Calculations on the ligand transfer Cl* + Hacac → acac* + HCl, which hands acac to a top Hf atom (originally bonded to 4 O and 3 Cl) on m-HfO$_2$($\bar{1}$11) chlorinated to 9.2 Cl per nm² (1.31 nm² cell) with r2SCAN+rVV10 (remark: not checked against measurements; includes the strain of a crowded layer) yield an adsorption energy before reaction (negative if bound) of -0.56 eV.

With PBEsol ΔSCF on r2SCAN+rVV10 geometries, we obtain for a Cl atom (bonded to Ti of the surface; one of 2 alike) of reacted SiH2Cl2 (split into SiH2 (on Si and Ti) and 2 × Cl (on Ti)) on clean C54 TiSi$_2$(001) surface (coverage 0.64 per nm²) (remark: its lab check passed, but had no case like this; the thin slab distorts; the surface is metastable, as it has a lower form; other products may be lower) a Cl 2p3/2 BE (vs. E$_F$, one-point calibration to experiment) of 198.06 eV.

Calculations on an extra H atom in amorphous Ti42Si8N50 (in one cell, at the most stable site, with nearby atoms Ti 2.06, Ti 2.08, Ti 2.16, Ti 2.27 Å away, without zero-point energy) with RPBE on rescaled r2SCAN geometries (remark: not checked against measurements; a learned potential made the glass) yield a solution energy E$_s$ per dissolved atom at the energetically preferred site, from H$_2$ gas of -0.09 eV.

With RPBE, we obtain for carbon at the Σ9 (114)[1$\bar{1}$0] symmetric tilt grain boundary in bcc tungsten (one solute atom per 0.85 nm²) (remark: only its sign in r2SCAN was checked against measurements) a Rice-Wang change in cleavage work per impurity atom (negative when embrittling), impurity at its minimum-energy site on either cleaved surface of -0.01 eV.

With r2SCAN+rVV10, we obtain for a slab model of the orthorhombic Pca21 Hf$_{0.5}$Zr$_{0.5}$O$_2$ (101) surface (free-standing, 8 cation layers) (polar axis c, Hf and Zr in alternate planes, with 1 × (O replaced by N on the positive face and O replaced by F on the negative face) per 37 Å² cell) (remark: not checked against measurements) an average bond length of 2-fold coordinated O at the positive polar surface of 2.02 angstrom, an average q$_{Bader}$ of O bound to 2 cations (P+ face) of -1.28 e, an average bond length of 3-fold coordinated O at the positive polar surface of 2.13 angstrom and an average q$_{Bader}$ of O bound to 3 cations (P+ face) of -1.33 e.

With LAK ΔSCF on r2SCAN geometries, we obtain for a Zn atom (neighbours O at 1.95, 2.00, 2.00 and 2.02 Å; nearest metal In at 3.08 Å) in a-In–Ga–Zn–O with cation ratio In:Ga:Zn = 2:1:2 (defect-free, quenched sample 3) (remark: not checked against measurements; a learned potential made the glass) a Zn 2p core-level binding energy shift relative to the Zn average in the defect-free film of 0.20 eV.

Calculations on the reaction C2H2(g) → C2H2* (addition to dangling bonds; one C atom bonds to each site) at two top atoms that surface each other across a trough (bare Ge and bare Ge) on otherwise H-saturated Si(110) (1.25 nm² cell) with r2SCAN+rVV10 (remark: not checked against measurements) yield an adsorption energy before reaction (negative if bound) of -0.15 eV and an E$_{rxn}$ (product vs. separated reactants) of -2.22 eV.

With r2SCAN-D4//rev-vdW-DF2, we obtain for gaseous Cu2(C10H17N2)2 in the saturated vapor over solid Cu2(C10H17N2)2 (C10H17N2 has SMILES CC1(C)CC2CC(C)(C)[N-]C2=N1) (molecular crystal, space group Pbca, 4 formula units per primitive cell) (remark: the same calculation in rev-vdW-DF2 missed its lab check on differences between like compounds; melting and decomposition are ignored; this method overstates metal-organics' vapor pressures, on average over tenfold) a mole fraction in the saturated vapor at a total pressure of 1 Torr of 1.

With HSE06 on r2SCAN geometries, we obtain for an O atom (bonded to 4 In; 2.86 Å from the defect) at an O vacancy holding two H (charge 0; as two H on metals; the missing O was bonded to 2 In and 2 Zn; nearest metals Zn at 1.8 Å, In at 2.2 Å, In at 2.4 Å, Zn at 3.0 Å and Ga at 3.4 Å) in amorphous In-Ga-Zn oxide (In:Ga:Zn = 1:1:2) (remark: such values missed their lab check; a learned potential made the glass; the sign means little, as η is near 1) an oxygen-17 quadrupolar coupling C_Q of -1.24 MHz.

With r2SCAN ΔSCF, we obtain for an In atom (neighbours O at 2.06, 2.06, 2.08 and 2.10 Å; nearest metal Ga at 3.09 Å; 3.54 Å from the defect) at an O vacancy (charge +2; the missing O was bonded to 4 In; nearest metals In at 2.0 Å, In at 2.2 Å, In at 2.5 Å, Ga at 3.2 Å and In at 3.5 Å) in amorphous indium gallium oxide with an atomic In:Ga ratio of 1:2 (remark: not checked against measurements; a learned potential made the glass; includes a lasting rearrangement of the glass; without the cell's charged background, about 0.2 eV higher per unit of positive charge) an In 3d core-level binding energy shift relative to the In average in the defect-free film of 0.49 eV.

With r²SCAN, we obtain for substitutional F at the O site in amorphous In$_2$O$_3$ (at an O site originally bonded to In at 2.12 Å, In at 2.15 Å, In at 2.17 Å, In at 2.47 Å) (remark: a learned potential made the glass; not checked against measurements; one site in one model) a reaction energy E$_r$ for occupying the vacant O site from ½F$_2$ (charge state going from 0 to +1, electron chemical potential at the CBM, negative if downhill) of -5.06 eV and a reaction energy E$_r$ for occupying the vacant O site from ½F$_2$ (charge state going from +2 to +1, electron chemical potential at the CBM, negative if downhill) of -3.97 eV.

Calculations on single Rh atom on freestanding monolayer 1H-MoS$_2$ with one Mo and three adjacent S atoms removed from the upper face (where it lands from above) with r2SCAN+rVV10 yield a Rh Bader charge of 0.04 e, a Hirshfeld magnetic moment of Rh of 0.04 μB, a total magnetization of 1 μB, a closest Rh–S distance of 2.27 angstrom and a closest Rh–Mo distance of 2.77 angstrom.

With r2SCAN-D4//ωB97X-D3(BJ), we obtain for gaseous InMe2(OtBu) (name: (tert-butoxo)dimethylindium) (remark: not checked against measurements) an IE_ad of 7.80 eV, an adiabatic electron affinity EA_ad of 0.64 eV and an anion vertical detachment energy of 1.39 eV.

With transition-state theory on optB88-vdW//r2SCAN+rVV10, we obtain for bis(ethylbenzene)molybdenum adsorbed on hydroxylated m-ZrO$_2$($\bar{1}$11) with 4.5 bridging OH/nm² (1.33 nm² cell, gas at 10 Pa) (remark: not checked against measurements) a log10 θ$_{mol}$,eq (fractional, non-reactive) at 250 °C of -3.4.

Calculations on the $\mathrm{V_{Ti}}$–$\mathrm{V_{O}}$ center in antiferrodistortive strontium titanium oxide (charge -1, spin 1/2, on the O site with 4 Sr and 2 Ti at a mean 2.49 Å, about C1 symmetry, nucleus: Ti with 6 O at 1.85 to 2.08 Å, 3.94 Å from the atom with the most spin) with PBEsol on HSE06 geometries (remark: this charge is never the stable one; some of the distortion may be the host's own) yield a ⁴⁷Ti isotropic hyperfine coupling constant of 1.00 MHz, a dipolar hyperfine constant T for ⁴⁷Ti (A∥ = a$_{iso}$ + 2T) of -0.15 MHz, a C$_Q$(⁴⁷Ti) of 7.21 MHz and a Voronoi spin population of the atom of -0.006 electrons.

With r2SCAN ΔSCF on r2SCAN+rVV10 geometries, we obtain for a C atom (bonded to 3 H and C; one of 2 alike) of intact adsorbed iPrOH on clean NiSi(010) surface (indexed in Pnma with b as the shortest axis) (coverage 0.89 per nm²) (remark: not checked against measurements; the thin slab distorts; the surface is metastable, as it has a lower form) an initial-state part of the C 1s shift (relative to C bonded to 3 H and C in gaseous iPrOH, after adding the adsorbate-free surface's work function) of 1.51 eV.

Calculations on a C atom (bonded to H, C and S, and to Ti of the surface; one of 2 alike) of intact adsorbed thiophene on bare TiN (100) substrate (coverage 0.86 per nm²) with RPBE ΔSCF on r2SCAN+rVV10 geometries (remark: its lab check passed, but had no case like this) yield a C 1s BE (vs. E$_F$, one-point calibration to experiment) of 284.20 eV.

With r2SCAN+rVV10, we obtain for the band of the bend of OH bonded to Si (mixed with the Si-O stretch of OH bonded to Si; motion of the slab's own bonds; the lower in wavenumber of 2 such; one mode per cell) at the reacting site before the step O-H* + Si2Cl6 → O-Si(SiCl3)Cl2* + HCl (SiCl3 = trichlorosilyl) on amorphous SiO$_2$ surface with 4.1 OH groups per nm² (1.5 nm² cell) (remark: one small patch, and a learned potential made the glass; less sure, as it couples to atoms that were held) a participation of the named motion in the band of 62 %.

With RPBE//rev-vdW-DF2, we obtain for the surface reaction HCOOH(ads) → HCO(ads) + OH(ads) on CO-covered Rh(111) (6.0 CO per nm²) (1.01 nm² cell) (remark: not checked against measurements) an energy of reaction with all species adsorbed separately of 0.61 eV.

With r2SCAN+rVV10//rev-vdW-DF2, we obtain for the reaction Ru(EtCp)(dmpd)* → Ru(CH3C(CH)CHC(CH2)CH3)(EtCp)* + H* on Ru(0001) precovered with 7.5 NH per nm² (1.59 nm² cell, dmpd: 2,4-dimethylpentadienyl) (remark: the same calculation in rev-vdW-DF2 missed its lab check on clean surfaces' barriers; it binds differently on the clean surface) a transition-state energy relative to that on the clean surface, both referenced to the gas phase of 0.94 eV.

With B2GP-PLYP-D3(BJ)//ωB97X-D3(BJ), we obtain for the electron-induced dipolar dissociation of gaseous CHF$_2$CHF into H⁻ and CHF$_2$CF⁺ (parent molecule: 1,2,2-trifluoroethyl radical) (remark: not checked against measurements) a thermochemical reaction threshold ΔE(0 K) of 13.56 eV.

With r2SCAN+rVV10, we obtain for antipolar orthorhombic Pbca HfO$_2$ with a magnesium cation fraction of 3.12% and a compensating oxygen-vacancy concentration of 1.56% of O sites (clamped to the polar phase's (001) plane at -2% biaxial strain, in its own lowest orientation, one quasi-random Hf31MgO63 cell) a mean net Bader charge of Mg of 1.77 e, a mean net Bader charge of Hf of 2.73 e and a mean net Bader charge of O of -1.37 e.

Calculations on Ta–O bond cleavage in TaO(OH)$_2$-OTaO(OH)$_2$ (a cluster model of Ta$_2$O$_5$) by H$_2$SO$_4$ in aqueous solution (3 further explicit waters, etchant at 1 mol/L, its parts already together, a path on which the metal first binds the new group) with PBE0-D3(BJ)/SMD//B3LYP-D4 (remark: this method missed its lab check; the change with temperature is unreliable; the metal has fewer neighbors than in many solids, so may react far more easily than its film; the metal may hold too few waters; ωB97M-V's barriers on metals are below measured ones; forms with a further bridge, which can be much lower, were left out) yield a log10 of the pseudo-first-order Eyring rate constant per bond in s⁻¹ at 80 °C and 1 mol/L preassociated etchant of 4.8 and a log10 of the pseudo-first-order Eyring rate constant per bond in s⁻¹ at 160 °C and 1 mol/L preassociated etchant of 6.3.

With HSE06 on r2SCAN geometries, we obtain for an O atom (bonded to 1 In, 1 Ga and 1 Zn at 1.86 to 2.12 Å) in a-In–Ga–Zn–O with cation ratio In:Ga:Zn = 1:2:1 (defect-free, quenched sample 4) (remark: such values missed their lab check; a learned potential made the glass) an oxygen-17 quadrupolar coupling C_Q of 4.15 MHz.